Calculated properties

According to r²SCAN, MnPd5 in Amm2 (-0.75% uniaxial deformation along [100]) has a magnetization M of 0.00 Bohr magnetons per atom.
At the HSE level, Ca2Ag2AlSn3 in Cm (at 0.5 GPa) shows a mean atomic volume of 23.9 A^3/atom.
At the N12 level, Ti2RuNi2Pt5 in P4/mmm shows a magnetization M of 0.04 Bohr magnetons per atom.
According to r2SCANh, α-cristobalite O2Si in P4_12_12 has a calculated electronic band gap of 7.12 eV. Experiment gives O2Si (quartz, P3121) a band gap of 9.0 eV (approximate).